Computed values

crystal; space group; system; method; calculated band gap Eg [eV]
VFeSb; P6₃/mmc, #194; -; HSE06; 0.00
K2Ag2ThS4; C2/m; +0.8% uniaxial strain along [100]; r²SCAN; 1.90